At the DFT-PBEsol level, cubic RbKPtI6 (space group F-43m) (uniaxial strain ∥ [111]: +1.5%) shows an a of 11.13 Å, a density ρ of 5.206 g/cm³, a mean NN distance of 2.946 Å, a smallest first-neighbour distance of potassium of 3.913 Å, a distance from potassium to the furthest atom in its first coordination sphere of 3.978 Å and a strain averaged over the two transverse directions of -0.344 %.

At the DFT-PBEsol level, PdNiSi2 (space group P21) (-0.75% uniaxial strain along [001]) shows an a of 4.505 Å, a length of lattice vector b of 4.843 Å, a cell parameter along the c axis of 4.630 Å, a density ρ of 7.281 g/cm³, a mean NN distance of 2.403 Å and a smallest first-neighbour distance of silicon of 2.395 Å.

According to rev-vdW-DF2, orthorhombic Ge2NF (space group Aem2) has an a of 7.728 Å, a length of lattice vector b of 5.474 Å, a cell parameter along the c axis of 5.597 Å, a density ρ of 5.001 g/cm³, a mean NN distance of 2.004 Å and a smallest first-neighbour distance of germanium of 1.945 Å.

As measured, GeO2 (argutite, P42/mnm) at ambient pressure has a density of 6.28 g/cm³ (from X-ray cell). As measured, GeO2 (tetragonal, P42/mnm) at ambient pressure has a = 4.4, c = 2.9 Å. According to DFT-PBEsol, rutile GeO2 (space group P42/mnm) (at 3 GPa) has an a of 4.402 Å, a cell parameter along the c axis of 2.881 Å, a density ρ of 6.224 g/cm³, a mean NN distance of 1.881 Å, a smallest first-neighbour distance of germanium of 1.881 Å and a distance from germanium to the furthest atom in its first coordination sphere of 1.904 Å.

According to DFT-PBEsol, monoclinic Na2H2OTe (space group Pm) (uniaxial strain ∥ [010]: -1%) has an a of 4.559 Å, a length of lattice vector b of 4.636 Å, a cell parameter along the c axis of 4.988 Å, a density ρ of 3.018 g/cm³, a mean NN distance of 1.664 Å and a smallest first-neighbour distance of sodium of 2.310 Å.

At the r2SCAN+D3(BJ) level, Cd2ZnCl6 (space group P-3m1) (+3% uniaxial strain along [11-20]) shows an a of 3.717 Å, a cell parameter along the c axis of 17.39 Å, a density ρ of 3.932 g/cm³, a mean NN distance of 2.548 Å, a smallest first-neighbour distance of chlorine of 2.436 Å and a distance from chlorine to the furthest atom in its first coordination sphere of 2.639 Å.

According to DFT-PBE, orthorhombic Co3NiSi8 (space group Cmmm) (P = 8 GPa) has an a of 7.500 Å, a length of lattice vector b of 10.59 Å, a cell parameter along the c axis of 3.737 Å, a density ρ of 5.149 g/cm³, a mean NN distance of 2.282 Å and a smallest first-neighbour distance of nickel of 2.308 Å.

At the DFT-PBEsol level, Sn2GePb5 (space group P3m1) (-1.5% uniaxial strain along [0001]) shows an a of 4.726 Å, a cell parameter along the c axis of 30.48 Å, a density ρ of 7.583 g/cm³, a mean NN distance of 2.841 Å, a smallest first-neighbour distance of germanium of 2.741 Å and a distance from germanium to the furthest atom in its first coordination sphere of 2.810 Å.

At the DFT-r2SCAN level, orthorhombic AuIn4 (space group Ccce) ((010) plane strained biaxially by -1%) shows an a of 6.366 Å, a length of lattice vector b of 12.22 Å, a cell parameter along the c axis of 6.363 Å, a density ρ of 8.805 g/cm³, a mean NN distance of 2.853 Å and a smallest first-neighbour distance of gold of 2.853 Å.

At the DFT-PBE level, orthorhombic PtPdSi2 (space group Pmc21) shows an a of 3.571 Å, a length of lattice vector b of 6.067 Å, a cell parameter along the c axis of 5.619 Å, a density ρ of 9.757 g/cm³ and a mean NN distance of 2.445 Å.

According to DFT-PBEsol, trigonal ordered Sn0.25Si0.75C (space group P3m1) ((0001) plane strained biaxially by +1%) has an a of 3.231 Å, a cell parameter along the c axis of 10.51 Å, a density ρ of 4.388 g/cm³, a mean NN distance of 1.911 Å, a smallest first-neighbour distance of tin of 2.067 Å and a distance from tin to the furthest atom in its first coordination sphere of 2.196 Å.

According to DFT-PBE, monoclinic ordered Mg0.125Zn0.875O (space group Pm) has an a of 5.278 Å, a length of lattice vector b of 3.286 Å, a cell parameter along the c axis of 11.36 Å, a density ρ of 5.143 g/cm³, a mean NN distance of 1.995 Å and a lattice parameter β (conventional cell) of 90.00 deg.